Q: What does r2SCAN+rVV10 give for Pd_S in free-standing monolayer 2H-WS₂ (remark: not checked against measurements)?
A: The formation energy when neutral (from fcc Pd and α-S) is 2.93 eV.

Q: What does rev-vdW-DF2 give for Sb adsorbed on free-standing single-layer 2H-WSe₂ (remark: not checked against measurements)?
A: The formation energy for q = 0 with μ_Sb = E(bulk Sb) is 2.62 eV.

Task: estimate the rev-vdW-DF2 result for O_S + O_S (top–bottom nearest neighbors) in MoS₂ (2H, free-standing monolayer) (remark: a lower bound, as the guest's own compounds aren't counted; not checked against measurements).
Answer: ΔE_f, neutral charge state, Mo-rich, O supplied by O₂ gas -5.53 eV and ΔE_f, neutral charge state, S-rich, O supplied by O₂ gas -2.85 eV

Q: What does DFT-HSE06 give for H adatom on a freestanding 1T-phase SnS₂ monolayer (remark: not checked against measurements)?
A: The formation energy for charge state q = 0, with H₂ gas as the source is 0.93 eV.

Q: What does DFT-HSE06 give for Sb_Se in free-standing monolayer 1T-PtSe₂ (remark: a hybrid suits the metal reservoir poorly; a lower bound, as the guest's own compounds aren't counted; not checked against measurements)?
A: The neutral defect formation energy under Pt-rich conditions, with μ_Sb referenced to solid Sb is 0.42 eV and the neutral defect formation energy under Se-rich conditions, with μ_Sb referenced to solid Sb is 1.19 eV.

Q: What does r2SCAN+rVV10 give for O adsorbed on free-standing single-layer 2H-MoSe₂ (remark: the same atoms are lower as another defect; not checked against measurements)?
A: The formation energy for charge state q = 0, with O₂ gas as the source is 0.31 eV.

Task: estimate the DFT-HSE06 result for S_Te in free-standing monolayer 2H-MoTe₂ (remark: not checked against measurements).
Answer: formation energy when neutral (from α-S and solid Te) -0.84 eV

Task: estimate the rev-vdW-DF2 result for V_Ge in free-standing phosphorene-like (puckered) monolayer GeSe (remark: not checked against measurements).
Answer: formation energy when neutral (from diamond-structure Ge) 0.97 eV, formation energy of the neutral defect under Ge-rich conditions 0.97 eV and formation energy of the neutral defect under Se-rich conditions 0.68 eV